Relaxed structures from a DFT study of the reaction N-H* + WF6 → N-WF5* + HF (first ligand exchange) on GaN(10-10), with one NH2 on each top Ga and one H on each top N

They can include metastable forms, forms that only their symmetry keeps from distorting, and reference structures, such as a clean host or a free molecule. Many lattices were held, and may come from another functional. Learned potentials proposed many of the starting structures, and made any amorphous part.

A slab (6 F, 48 Ga, 36 H, 60 N and 1 W atoms), relaxed in r2SCAN+rVV10 with the first 72 atoms held:
151
Lattice="10.8451 0 0 -4.9375 9.0948 0 0 0 30" pbc="T T F"
H 2.153 0.94 6
H 4.947 2.454 6.001
H 7.739 3.969 6
H -0.313 5.485 6.001
H 2.476 7.002 6
H 5.27 8.517 6.001
H 4.32 0.944 6.148
H 7.113 2.458 6.148
H -0.94 3.975 6.149
H 1.854 5.49 6.149
H 4.644 7.007 6.148
H -3.407 8.523 6.148
N 1.445 0.383 6.471
N 4.237 1.899 6.471
N 7.03 3.414 6.471
N -1.023 4.93 6.472
N 1.769 6.446 6.472
N 4.561 7.962 6.471
H 8.385 1.216 7.479
H 0.332 2.733 7.479
H 3.125 4.248 7.479
H 5.918 5.764 7.479
H -2.136 7.279 7.479
H 0.656 8.796 7.479
Ga 1.394 0.711 8.309
Ga 4.186 2.227 8.309
Ga 6.978 3.742 8.309
Ga -1.074 5.258 8.31
Ga 1.718 6.775 8.31
Ga 4.51 8.29 8.309
N 8.537 0.934 8.448
N 0.484 2.45 8.448
N 3.276 3.966 8.448
N 6.068 5.481 8.448
N -1.985 6.997 8.448
N 0.807 8.513 8.448
Ga 6.809 0.778 9.312
N 3.084 0.95 9.274
Ga -1.244 2.294 9.312
N 5.876 2.466 9.274
Ga 1.548 3.81 9.312
N 8.668 3.982 9.274
Ga 4.341 5.326 9.312
N 0.615 5.498 9.275
Ga -3.712 6.842 9.312
N 3.407 7.013 9.274
Ga -0.92 8.357 9.312
N 6.199 8.529 9.274
N 7.122 0.198 11.128
Ga 2.79 1.514 11.105
N -0.93 1.714 11.127
Ga 5.582 3.03 11.106
N 1.862 3.23 11.127
Ga 8.374 4.546 11.106
N 4.654 4.746 11.127
Ga 0.321 6.062 11.106
N -3.399 6.261 11.127
Ga 3.113 7.577 11.106
N -0.607 7.777 11.128
Ga 5.905 9.093 11.105
Ga 5.421 0.001 12.048
N 1.697 0.198 12.031
Ga 8.213 1.517 12.047
N 4.49 1.714 12.031
Ga 0.16 3.033 12.048
N 7.282 3.229 12.032
Ga 2.952 4.549 12.048
N -0.771 4.745 12.031
Ga 5.744 6.064 12.048
N 2.021 6.261 12.031
Ga -2.309 7.58 12.048
N 4.813 7.777 12.031
Ga 1.395 0.763 13.863
N 8.518 0.955 13.89
Ga 4.186 2.276 13.865
N 0.457 2.472 13.885
Ga 6.983 3.787 13.866
N 3.254 3.987 13.875
Ga -1.073 5.303 13.865
N 6.051 5.502 13.876
Ga 1.713 6.825 13.865
N -2.003 7.017 13.876
Ga 4.512 8.336 13.867
N 0.787 8.539 13.889
Ga 6.826 0.753 14.82
N 3.095 0.958 14.791
Ga 9.609 2.267 14.827
N 5.892 2.462 14.784
Ga 1.552 3.794 14.802
N -2.159 3.983 14.789
Ga 4.345 5.311 14.795
N 0.622 5.51 14.797
Ga 7.138 6.826 14.799
N 3.408 7.023 14.783
Ga -0.92 8.336 14.8
N -4.631 8.543 14.781
Ga 10.833 0.008 16.612
Ga 2.765 1.55 16.607
Ga 5.573 3.061 16.592
N 1.843 3.239 16.624
Ga -2.478 4.567 16.604
N 4.645 4.741 16.611
Ga 0.312 6.08 16.621
N -3.392 6.262 16.619
Ga 3.119 7.575 16.621
N -0.62 7.78 16.645
N 7.124 0.192 16.686
N 9.896 1.704 16.679
N 4.853 7.712 17.413
Ga 5.403 0.008 17.536
N 1.709 0.191 17.486
N 4.496 1.71 17.486
N 7.289 3.219 17.471
N -0.761 4.729 17.504
N 2.035 6.225 17.491
Ga 0.175 2.999 17.629
Ga 2.976 4.497 17.597
Ga 5.765 6.004 17.59
Ga -2.33 7.555 17.594
Ga 8.216 1.503 17.654
H 1.519 0.523 18.437
H 4.313 2.12 18.415
H 7.103 3.63 18.397
H 4.711 8.004 18.385
H -0.929 5.044 18.462
H 1.96 6.529 18.463
N 3.354 3.836 19.315
N 6.166 5.352 19.31
N 0.608 2.51 19.38
N -1.995 7.155 19.419
N 0.471 8.592 19.452
N 8.215 1.313 19.551
H 2.577 3.244 19.62
H 5.463 4.676 19.604
H -0.319 7.918 19.619
F 3.153 7.897 19.624
H 0.102 1.697 19.716
H -2.396 6.254 19.677
H 1.367 8.182 19.746
F 5.351 8.933 19.764
H 7.907 2.189 19.971
H 3.47 4.554 20.026
H 6.151 6.08 20.022
H -2.492 7.812 20.021
H 5.274 0.293 20.074
H 0.461 3.234 20.078
W 8.757 0.133 20.998
F 4.52 7.609 21.68
F 2.223 8.521 21.724
F 10.226 0.878 21.889
F 8.029 1.551 22.004

A slab (6 F, 48 Ga, 36 H, 60 N and 1 W atoms), relaxed in r2SCAN+rVV10 with the first 72 atoms held:
151
Lattice="10.8451 0 0 -4.9375 9.0948 0 0 0 30" pbc="T T F"
H 2.153 0.94 6
H 4.947 2.454 6.001
H 7.739 3.969 6
H -0.313 5.485 6.001
H 2.476 7.002 6
H 5.27 8.517 6.001
H 4.32 0.944 6.148
H 7.113 2.458 6.148
H -0.94 3.975 6.149
H 1.854 5.49 6.149
H 4.644 7.007 6.148
H -3.407 8.523 6.148
N 1.445 0.383 6.471
N 4.237 1.899 6.471
N 7.03 3.414 6.471
N -1.023 4.93 6.472
N 1.769 6.446 6.472
N 4.561 7.962 6.471
H 8.385 1.216 7.479
H 0.332 2.733 7.479
H 3.125 4.248 7.479
H 5.918 5.764 7.479
H -2.136 7.279 7.479
H 0.656 8.796 7.479
Ga 1.394 0.711 8.309
Ga 4.186 2.227 8.309
Ga 6.978 3.742 8.309
Ga -1.074 5.258 8.31
Ga 1.718 6.775 8.31
Ga 4.51 8.29 8.309
N 8.537 0.934 8.448
N 0.484 2.45 8.448
N 3.276 3.966 8.448
N 6.068 5.481 8.448
N -1.985 6.997 8.448
N 0.807 8.513 8.448
Ga 6.809 0.778 9.312
N 3.084 0.95 9.274
Ga -1.244 2.294 9.312
N 5.876 2.466 9.274
Ga 1.548 3.81 9.312
N 8.668 3.982 9.274
Ga 4.341 5.326 9.312
N 0.615 5.498 9.275
Ga -3.712 6.842 9.312
N 3.407 7.013 9.274
Ga -0.92 8.357 9.312
N 6.199 8.529 9.274
N 7.122 0.198 11.128
Ga 2.79 1.514 11.105
N -0.93 1.714 11.127
Ga 5.582 3.03 11.106
N 1.862 3.23 11.127
Ga 8.374 4.546 11.106
N 4.654 4.746 11.127
Ga 0.321 6.062 11.106
N -3.399 6.261 11.127
Ga 3.113 7.577 11.106
N -0.607 7.777 11.128
Ga 5.905 9.093 11.105
Ga 5.421 0.001 12.048
N 1.697 0.198 12.031
Ga 8.213 1.517 12.047
N 4.49 1.714 12.031
Ga 0.16 3.033 12.048
N 7.282 3.229 12.032
Ga 2.952 4.549 12.048
N -0.771 4.745 12.031
Ga 5.744 6.064 12.048
N 2.021 6.261 12.031
Ga -2.309 7.58 12.048
N 4.813 7.777 12.031
Ga 1.396 0.762 13.864
N 8.517 0.954 13.887
Ga 4.187 2.277 13.868
N 0.459 2.473 13.882
Ga 6.982 3.788 13.868
N 3.255 3.988 13.876
Ga -1.075 5.304 13.866
N 6.05 5.502 13.876
Ga 1.715 6.824 13.865
N -2.005 7.017 13.876
Ga 4.511 8.336 13.866
N 0.785 8.537 13.885
Ga 6.819 0.755 14.81
N 3.094 0.958 14.792
Ga 9.609 2.272 14.815
N 5.891 2.467 14.792
Ga 1.553 3.794 14.801
N -2.162 3.986 14.795
Ga 4.35 5.306 14.801
N 0.622 5.509 14.795
Ga 7.138 6.822 14.801
N 3.413 7.02 14.785
Ga -0.922 8.336 14.799
N -4.632 8.54 14.783
Ga 10.837 0.01 16.609
Ga 2.769 1.55 16.612
Ga 5.577 3.054 16.613
N 1.844 3.238 16.623
Ga 8.362 4.569 16.615
N 4.652 4.741 16.621
Ga 0.31 6.082 16.617
N -3.401 6.263 16.623
Ga 3.115 7.576 16.615
N -0.624 7.779 16.64
N 7.116 0.187 16.666
N 9.906 1.708 16.658
N 4.842 7.729 17.439
Ga 5.402 0.002 17.534
N 1.707 0.192 17.488
N 4.495 1.7 17.489
N 7.303 3.207 17.489
N -0.761 4.733 17.502
N 2.034 6.228 17.484
Ga 8.225 1.496 17.61
Ga 0.174 3.004 17.613
Ga 2.976 4.496 17.6
Ga 5.761 6.006 17.61
Ga -2.331 7.556 17.596
H 1.521 0.534 18.438
H 4.337 2.103 18.427
H 7.121 3.562 18.436
H 4.709 8.016 18.408
H -0.923 5.041 18.463
H 1.957 6.508 18.463
N 3.33 3.833 19.307
N 6.189 5.417 19.335
N 8.373 0.986 19.44
N 0.558 2.473 19.367
N -1.984 7.166 19.418
N 0.488 8.558 19.445
H 5.607 4.642 19.646
H -0.339 7.925 19.612
H -0.054 1.737 19.702
H 2.568 3.251 19.651
H -2.395 6.266 19.671
H 1.345 8.082 19.739
F 3.117 7.492 19.935
H 5.352 0.289 20.043
H 7.03 1.802 19.993
H 3.54 4.526 20.019
H 6.099 6.139 20.046
H -2.489 7.822 20.013
F 5.594 8.671 20.028
F 6.151 2.207 20.076
H 0.48 3.216 20.057
W 3.884 9.063 20.842
F 7.216 0.077 21.786
F 9.593 1.263 21.922
F 4.494 7.673 22.019

A slab (6 F, 48 Ga, 36 H, 60 N and 1 W atoms), relaxed in r2SCAN+rVV10 with the first 72 atoms held:
151
Lattice="10.8451 0 0 -4.9375 9.0948 0 0 0 30" pbc="T T F"
H 2.153 0.94 6
H 4.947 2.454 6.001
H 7.739 3.969 6
H -0.313 5.485 6.001
H 2.476 7.003 6
H 5.271 8.517 6.001
H 4.32 0.944 6.148
H 7.113 2.458 6.148
H -0.94 3.975 6.149
H 1.854 5.49 6.149
H 4.644 7.007 6.148
H -3.407 8.523 6.148
N 1.445 0.383 6.471
N 4.237 1.899 6.471
N 7.03 3.414 6.471
N -1.023 4.93 6.472
N 1.769 6.446 6.472
N 4.561 7.962 6.471
H 8.385 1.216 7.479
H 0.332 2.733 7.479
H 3.125 4.248 7.479
H 5.918 5.764 7.479
H -2.135 7.279 7.479
H 0.656 8.796 7.479
Ga 1.394 0.711 8.309
Ga 4.186 2.227 8.309
Ga 6.979 3.743 8.309
Ga -1.074 5.258 8.309
Ga 1.718 6.775 8.31
Ga 4.51 8.29 8.309
N 8.537 0.934 8.448
N 0.484 2.45 8.448
N 3.276 3.966 8.448
N 6.068 5.481 8.448
N -1.985 6.997 8.448
N 0.807 8.513 8.448
Ga 6.809 0.778 9.312
N 3.084 0.95 9.274
Ga -1.244 2.294 9.312
N 5.876 2.466 9.274
Ga 1.548 3.81 9.312
N 8.668 3.982 9.274
Ga 4.341 5.326 9.312
N 0.615 5.498 9.275
Ga -3.712 6.841 9.312
N 3.407 7.013 9.274
Ga -0.92 8.357 9.312
N 6.199 8.529 9.274
N 7.122 0.198 11.127
Ga 2.79 1.514 11.105
N -0.93 1.714 11.127
Ga 5.582 3.03 11.106
N 1.862 3.23 11.127
Ga 8.374 4.546 11.106
N 4.654 4.745 11.127
Ga 0.321 6.062 11.106
N -3.399 6.261 11.127
Ga 3.113 7.577 11.106
N -0.607 7.777 11.128
Ga 5.905 9.093 11.105
Ga 5.421 0.001 12.048
N 1.697 0.198 12.031
Ga 8.213 1.517 12.047
N 4.489 1.714 12.031
Ga 0.16 3.033 12.048
N 7.282 3.229 12.032
Ga 2.952 4.549 12.048
N -0.771 4.745 12.031
Ga 5.745 6.064 12.048
N 2.021 6.261 12.031
Ga -2.309 7.58 12.048
N 4.813 7.777 12.031
Ga 1.396 0.757 13.864
N 8.511 0.957 13.885
Ga 4.189 2.275 13.867
N 0.463 2.47 13.874
Ga 6.981 3.787 13.865
N 3.258 3.987 13.876
Ga -1.076 5.307 13.864
N 6.052 5.502 13.876
Ga 1.718 6.823 13.866
N -2.003 7.023 13.888
Ga 4.511 8.342 13.863
N 0.788 8.535 13.89
Ga 6.819 0.751 14.828
N 3.101 0.947 14.784
Ga -1.237 2.278 14.803
N 5.894 2.468 14.789
Ga 1.551 3.795 14.795
N 8.676 3.993 14.797
Ga 4.348 5.311 14.795
N 0.617 5.508 14.783
Ga 7.136 6.82 14.8
N 3.423 7.027 14.778
Ga -0.904 8.332 14.82
N -4.633 8.535 14.79
Ga 10.823 0.033 16.605
Ga 2.781 1.546 16.592
N 9.9 1.723 16.625
Ga 5.577 3.057 16.603
N 1.856 3.226 16.61
Ga -2.477 4.564 16.619
N 4.663 4.75 16.616
Ga 0.328 6.062 16.621
N 7.433 6.264 16.645
Ga 3.106 7.586 16.608
N 7.105 0.188 16.679
N -0.605 7.773 16.687
N 2.063 6.197 17.407
N 1.707 0.193 17.486
N 4.498 1.707 17.472
N 7.294 3.213 17.502
N -0.756 4.71 17.489
Ga -2.325 7.585 17.537
N 4.825 7.773 17.485
Ga 8.231 1.483 17.628
Ga 0.188 2.984 17.597
Ga 2.977 4.492 17.587
Ga 5.722 6.045 17.592
Ga 0.485 9.086 17.651
H 1.522 0.603 18.415
H 4.31 2.116 18.398
H 1.923 6.49 18.379
H 4.632 8.107 18.436
H 7.128 3.527 18.461
H -0.83 5.013 18.461
N 0.562 2.323 19.316
N 3.373 3.848 19.31
N 8.662 0.993 19.381
N 6.056 5.635 19.415
N -2.33 7.07 19.451
N 0.489 8.89 19.547
H -0.211 1.725 19.62
H 2.669 3.171 19.602
H -3.124 6.398 19.613
F 0.356 6.38 19.597
H 8.144 0.19 19.724
H 5.656 4.73 19.663
H -1.439 6.655 19.748
F 2.56 7.406 19.756
H 5.122 0.669 19.975
H 0.676 3.04 20.028
H 3.348 4.578 20.019
H 5.556 6.286 20.021
H 8.531 1.724 20.075
H -2.463 7.863 20.077
W 1.023 7.695 20.983
F 1.711 6.065 21.65
F -0.582 6.988 21.693
F 2.492 8.427 21.884
F 5.235 0.011 22.002

A slab (6 F, 48 Ga, 36 H, 60 N and 1 W atoms), relaxed in r2SCAN+rVV10 with the first 72 atoms held:
151
Lattice="10.8451 0 0 -4.9375 9.0948 0 0 0 30" pbc="T T F"
H 2.153 0.94 6
H 4.947 2.454 6.001
H 7.739 3.969 6
H -0.313 5.485 6.001
H 2.476 7.003 6
H 5.271 8.517 6.001
H 4.32 0.944 6.148
H 7.113 2.458 6.148
H -0.94 3.975 6.149
H 1.854 5.49 6.149
H 4.644 7.007 6.148
H -3.407 8.523 6.148
N 1.445 0.383 6.471
N 4.237 1.899 6.471
N 7.03 3.414 6.471
N -1.023 4.93 6.472
N 1.769 6.446 6.472
N 4.561 7.962 6.471
H 8.385 1.216 7.479
H 0.332 2.733 7.479
H 3.125 4.248 7.479
H 5.918 5.764 7.479
H -2.135 7.279 7.479
H 0.656 8.796 7.479
Ga 1.394 0.711 8.309
Ga 4.186 2.227 8.309
Ga 6.979 3.743 8.309
Ga -1.074 5.258 8.309
Ga 1.718 6.775 8.31
Ga 4.51 8.29 8.309
N 8.537 0.934 8.448
N 0.484 2.45 8.448
N 3.276 3.966 8.448
N 6.068 5.481 8.448
N -1.985 6.997 8.448
N 0.807 8.513 8.448
Ga 6.809 0.778 9.312
N 3.084 0.95 9.274
Ga -1.244 2.294 9.312
N 5.876 2.466 9.274
Ga 1.548 3.81 9.312
N 8.668 3.982 9.274
Ga 4.341 5.326 9.312
N 0.615 5.498 9.275
Ga -3.712 6.841 9.312
N 3.407 7.013 9.274
Ga -0.92 8.357 9.312
N 6.199 8.529 9.274
N 7.122 0.198 11.127
Ga 2.79 1.514 11.105
N -0.93 1.714 11.127
Ga 5.582 3.03 11.106
N 1.862 3.23 11.127
Ga 8.374 4.546 11.106
N 4.654 4.745 11.127
Ga 0.321 6.062 11.106
N -3.399 6.261 11.127
Ga 3.113 7.577 11.106
N -0.607 7.777 11.128
Ga 5.905 9.093 11.105
Ga 5.421 0.001 12.048
N 1.697 0.198 12.031
Ga 8.213 1.517 12.047
N 4.489 1.714 12.031
Ga 0.16 3.033 12.048
N 7.282 3.229 12.032
Ga 2.952 4.549 12.048
N -0.771 4.745 12.031
Ga 5.745 6.064 12.048
N 2.021 6.261 12.031
Ga -2.309 7.58 12.048
N 4.813 7.777 12.031
Ga 1.395 0.755 13.864
N 8.513 0.958 13.885
Ga 4.186 2.277 13.864
N 0.465 2.47 13.874
Ga 6.98 3.786 13.866
N 3.259 3.991 13.879
Ga -1.079 5.306 13.863
N 6.054 5.502 13.88
Ga 1.717 6.822 13.867
N -2.003 7.024 13.89
Ga 4.509 8.341 13.861
N 0.79 8.536 13.889
Ga 6.818 0.755 14.826
N 3.1 0.948 14.78
Ga -1.235 2.279 14.803
N 5.888 2.468 14.788
Ga 1.549 3.797 14.794
N -2.169 3.994 14.797
Ga 4.351 5.313 14.801
N 0.612 5.508 14.781
Ga 7.139 6.818 14.806
N 3.423 7.027 14.776
Ga -0.901 8.335 14.818
N 6.21 8.531 14.788
Ga 10.822 0.027 16.603
Ga 2.777 1.548 16.586
N -0.93 1.724 16.624
Ga 5.572 3.053 16.602
N 1.863 3.233 16.609
Ga 8.369 4.558 16.623
N 4.673 4.753 16.631
Ga 0.316 6.061 16.619
Ga 3.101 7.592 16.604
N 7.108 0.196 16.675
N -3.397 6.267 16.658
N -0.599 7.78 16.684
N 2.051 6.202 17.388
N 1.703 0.196 17.473
N 4.487 1.711 17.477
N 7.285 3.204 17.474
N -0.759 4.703 17.5
Ga -2.314 7.602 17.539
N 4.821 7.764 17.486
Ga 8.253 1.483 17.617
Ga 0.203 2.984 17.604
Ga 2.978 4.512 17.578
Ga 5.743 6.049 17.603
Ga 0.494 9.094 17.649
H 1.465 0.592 18.399
H 4.245 2.082 18.406
H 1.918 6.493 18.361
H 4.588 8.083 18.433
H 7.174 3.44 18.461
H -0.834 5.009 18.472
N 0.651 2.301 19.296
N 3.296 3.925 19.34
N 8.606 1.314 19.429
N 6.106 5.817 19.455
N -2.275 7.206 19.477
N 0.554 8.93 19.544
H 1.567 2.637 19.592
F 0.413 6.414 19.583
H 9.558 1.049 19.658
H 4.206 4.256 19.65
H -3.164 6.672 19.684
F 2.621 7.449 19.694
H 6.293 4.885 19.811
H -1.446 6.69 19.788
H 5.155 0.692 19.981
H 7.989 0.72 19.968
H -0.004 2.54 20.035
H 2.648 4.353 20.002
H 5.364 6.196 20.042
H -2.272 8.054 20.042
W 1.126 7.716 20.956
F 1.82 6.074 21.597
F -0.464 7.014 21.7
F 2.616 8.423 21.842
F 5.367 0.033 21.994

A slab (6 F, 48 Ga, 36 H, 60 N and 1 W atoms), relaxed in r2SCAN+rVV10 with the first 72 atoms held:
151
Lattice="10.8451 0 0 -4.9375 9.0948 0 0 0 30" pbc="T T F"
H 2.153 0.94 6
H 4.947 2.454 6.001
H 7.739 3.969 6
H -0.313 5.485 6.001
H 2.476 7.003 6
H 5.271 8.517 6.001
H 4.32 0.944 6.148
H 7.113 2.458 6.148
H -0.94 3.975 6.149
H 1.854 5.49 6.149
H 4.644 7.007 6.148
H -3.407 8.523 6.148
N 1.445 0.383 6.471
N 4.237 1.899 6.471
N 7.03 3.414 6.471
N -1.023 4.93 6.472
N 1.769 6.446 6.472
N 4.561 7.962 6.471
H 8.385 1.216 7.479
H 0.332 2.733 7.479
H 3.125 4.248 7.479
H 5.918 5.764 7.479
H -2.135 7.279 7.479
H 0.656 8.796 7.479
Ga 1.394 0.711 8.309
Ga 4.186 2.227 8.309
Ga 6.979 3.743 8.309
Ga -1.074 5.258 8.309
Ga 1.718 6.775 8.31
Ga 4.51 8.29 8.309
N 8.537 0.934 8.448
N 0.484 2.45 8.448
N 3.276 3.966 8.448
N 6.068 5.481 8.448
N -1.985 6.997 8.448
N 0.807 8.513 8.448
Ga 6.809 0.778 9.312
N 3.084 0.95 9.274
Ga -1.244 2.294 9.312
N 5.876 2.466 9.274
Ga 1.548 3.81 9.312
N 8.668 3.982 9.274
Ga 4.341 5.326 9.312
N 0.615 5.498 9.275
Ga -3.712 6.841 9.312
N 3.407 7.013 9.274
Ga -0.92 8.357 9.312
N 6.199 8.529 9.274
N 7.122 0.198 11.127
Ga 2.79 1.514 11.105
N -0.93 1.714 11.127
Ga 5.582 3.03 11.106
N 1.862 3.23 11.127
Ga 8.374 4.546 11.106
N 4.654 4.745 11.127
Ga 0.321 6.062 11.106
N -3.399 6.261 11.127
Ga 3.113 7.577 11.106
N -0.607 7.777 11.128
Ga 5.905 9.093 11.105
Ga 5.421 0.001 12.048
N 1.697 0.198 12.031
Ga 8.213 1.517 12.047
N 4.489 1.714 12.031
Ga 0.16 3.033 12.048
N 7.282 3.229 12.032
Ga 2.952 4.549 12.048
N -0.771 4.745 12.031
Ga 5.745 6.064 12.048
N 2.021 6.261 12.031
Ga -2.309 7.58 12.048
N 4.813 7.777 12.031
Ga 1.395 0.758 13.864
N 8.519 0.957 13.879
Ga 4.185 2.276 13.864
N 0.462 2.471 13.879
Ga 6.98 3.788 13.868
N 3.256 3.987 13.876
Ga -1.076 5.304 13.869
N 6.052 5.504 13.886
Ga 1.714 6.823 13.862
N -2.008 7.018 13.887
Ga 4.508 8.335 13.865
N 0.786 8.535 13.879
Ga 6.817 0.759 14.803
N 3.096 0.956 14.785
Ga 9.607 2.277 14.807
N 5.885 2.472 14.789
Ga 1.554 3.793 14.799
N 8.674 3.992 14.801
Ga 4.347 5.3 14.802
N 0.624 5.507 14.79
Ga 7.142 6.818 14.817
N 3.415 7.014 14.783
Ga -0.912 8.338 14.808
N 6.213 8.529 14.784
Ga -0.006 0.02 16.598
N 7.117 0.201 16.627
Ga 2.786 1.545 16.602
N -0.927 1.711 16.635
Ga 5.57 3.031 16.616
N 1.862 3.236 16.622
Ga 8.367 4.555 16.637
N 4.651 4.738 16.634
Ga 0.322 6.083 16.616
Ga 3.081 7.595 16.598
N -0.613 7.778 16.642
N 7.44 6.266 16.684
N 4.808 7.76 17.449
N 1.71 0.197 17.469
N 4.502 1.675 17.495
N 7.293 3.177 17.489
N -0.743 4.721 17.473
N 2.046 6.228 17.502
Ga 8.244 1.468 17.603
Ga 0.185 2.998 17.593
Ga 2.963 4.503 17.612
Ga 5.728 6.05 17.571
Ga -2.301 7.59 17.59
Ga 0.51 9.059 17.621
H 1.506 0.535 18.417
H 4.329 2.071 18.429
H 7.189 3.516 18.447
H -0.955 4.972 18.441
H 1.81 6.621 18.427
H 4.666 8.048 18.418
N 3.329 3.763 19.311
F 8.031 5.142 19.311
N 0.95 8.366 19.314
N 8.446 0.897 19.387
N 0.533 2.454 19.36
H 2.637 3.05 19.541
N 5.676 5.622 19.471
N -1.945 7.38 19.495
H 1.86 8.764 19.576
H 9.342 0.53 19.69
H 5.516 4.631 19.657
H -1.04 6.956 19.698
F 6.562 7.819 19.673
H -0.284 2.01 19.768
H 4.873 6.096 19.883
H -1.91 8.309 19.914
H 0.728 3.24 19.976
H 8.149 1.559 20.098
H 3.333 4.399 20.103
H 0.325 8.598 20.08
W 7.359 6.348 20.731
F 6.948 4.654 21.464
F -1.845 5.775 21.476
F 5.823 6.709 21.769
F -2.976 7.824 21.787

A slab (6 F, 48 Ga, 36 H, 60 N and 1 W atoms), relaxed in r2SCAN+rVV10 with the first 72 atoms held:
151
Lattice="10.8451 0 0 -4.9375 9.0948 0 0 0 30" pbc="T T F"
H 2.153 0.94 6
H 4.947 2.454 6.001
H 7.739 3.969 6
H -0.313 5.485 6.001
H 2.476 7.002 6
H 5.27 8.517 6.001
H 4.32 0.944 6.148
H 7.113 2.458 6.148
H -0.94 3.975 6.149
H 1.854 5.49 6.149
H 4.644 7.007 6.148
H -3.407 8.523 6.148
N 1.445 0.383 6.471
N 4.237 1.899 6.471
N 7.03 3.414 6.471
N -1.023 4.93 6.472
N 1.769 6.446 6.472
N 4.561 7.962 6.471
H 8.385 1.216 7.479
H 0.332 2.733 7.479
H 3.125 4.248 7.479
H 5.918 5.764 7.479
H -2.136 7.279 7.479
H 0.656 8.796 7.479
Ga 1.394 0.711 8.309
Ga 4.186 2.227 8.309
Ga 6.978 3.742 8.309
Ga -1.074 5.258 8.31
Ga 1.718 6.775 8.31
Ga 4.51 8.29 8.309
N 8.537 0.934 8.448
N 0.484 2.45 8.448
N 3.276 3.966 8.448
N 6.068 5.481 8.448
N -1.985 6.997 8.448
N 0.807 8.513 8.448
Ga 6.809 0.778 9.312
N 3.084 0.95 9.274
Ga -1.244 2.294 9.312
N 5.876 2.466 9.274
Ga 1.548 3.81 9.312
N 8.668 3.982 9.274
Ga 4.341 5.326 9.312
N 0.615 5.498 9.275
Ga -3.712 6.842 9.312
N 3.407 7.013 9.274
Ga -0.92 8.357 9.312
N 6.199 8.529 9.274
N 7.122 0.198 11.128
Ga 2.79 1.514 11.105
N -0.93 1.714 11.127
Ga 5.582 3.03 11.106
N 1.862 3.23 11.127
Ga 8.374 4.546 11.106
N 4.654 4.746 11.127
Ga 0.321 6.062 11.106
N -3.399 6.261 11.127
Ga 3.113 7.577 11.106
N -0.607 7.777 11.128
Ga 5.905 9.093 11.105
Ga 5.421 0.001 12.048
N 1.697 0.198 12.031
Ga 8.213 1.517 12.047
N 4.49 1.714 12.031
Ga 0.16 3.033 12.048
N 7.282 3.229 12.032
Ga 2.952 4.549 12.048
N -0.771 4.745 12.031
Ga 5.744 6.064 12.048
N 2.021 6.261 12.031
Ga -2.309 7.58 12.048
N 4.813 7.777 12.031
Ga 1.392 0.759 13.862
N 8.52 0.953 13.876
Ga 4.186 2.275 13.868
N 0.466 2.475 13.885
Ga 6.977 3.789 13.863
N 3.256 3.985 13.891
Ga -1.074 5.302 13.865
N 6.04 5.5 13.887
Ga 1.72 6.821 13.864
N -2.005 7.015 13.874
Ga 4.512 8.332 13.867
N 0.79 8.535 13.876
Ga 6.82 0.758 14.802
N 3.089 0.958 14.787
Ga 9.606 2.273 14.803
N 5.889 2.476 14.794
Ga 1.56 3.781 14.82
N 8.675 3.985 14.786
Ga 4.349 5.294 14.827
N 0.634 5.496 14.782
Ga 7.139 6.824 14.802
N 3.422 7.008 14.789
Ga -0.915 8.339 14.793
N -4.632 8.539 14.787
Ga -0.011 0.018 16.61
N 7.121 0.196 16.623
Ga 2.784 1.516 16.614
N -0.933 1.719 16.634
Ga 5.59 3.032 16.625
Ga 8.35 4.571 16.603
Ga 0.312 6.09 16.593
N 7.43 6.265 16.623
Ga 3.111 7.598 16.605
N -0.612 7.778 16.612
N 1.856 3.22 16.679
N 4.646 4.726 16.69
N 1.713 0.165 17.492
N 4.515 1.666 17.454
N 7.31 3.199 17.508
N -0.776 4.754 17.453
N 2.039 6.232 17.495
N 4.827 7.759 17.474
Ga 8.234 1.46 17.611
Ga 0.126 3.036 17.587
Ga 2.959 4.512 17.619
Ga 5.757 6.056 17.613
Ga -2.282 7.528 17.598
Ga 0.504 9.04 17.587
H 4.352 1.938 18.421
H -0.947 5.138 18.393
H 1.85 6.646 18.418
H 4.618 8.168 18.4
H 1.581 0.467 18.459
H 7.142 3.529 18.462
N 8.612 0.716 19.292
N -1.929 6.887 19.329
N 0.851 8.371 19.313
N 6.15 5.639 19.395
N 0.301 2.937 19.456
H 1.853 3.841 19.636
N 2.864 4.157 19.592
H -2.728 6.32 19.629
H 0.153 7.667 19.552
H 7.819 0.216 19.689
H 5.7 4.807 19.752
F 2.869 1.714 19.885
H 0.546 2.071 19.919
H 8.974 1.353 19.992
F 5.239 2.888 19.979
H -0.479 3.348 19.959
H 2.899 5.09 20.003
H 5.898 6.381 20.041
H -1.816 7.62 20.025
H 0.777 9.073 20.045
W 3.745 2.866 21.156
F 4.47 1.161 21.472
F 4.366 4.603 21.497
F 2.012 3.025 21.785
F 4.085 2.862 22.986
